DFT results

Calculations on a freestanding (011)-oriented monoclinic HfO2 (P21/c) thin film with a thickness of 8 cation layers (1 O per face in a 37 Å² surface unit cell, each replaced with 2 F) with one-shot HSE06 on r2SCAN+rVV10 orbitals and geometries (remark: not checked against measurements) yield a surface energy σ (mean of both faces, relative to the crystal and free HF and H2O at 0 K) of 0.20 J/m2, an energy with respect to the bulk monoclinic (P21/c) phase and isolated HF and H2O molecules at 0 K of 58.6 meV per cation, a formation energy of the F-substituted slab from the clean slab and HF with loss of H2O, per O replaced by 2 F (negative if favourable) of -3.287 eV and a change in ionization potential relative to the bare film (from the bulk VBM, averaged over both surfaces) of 1.94 eV.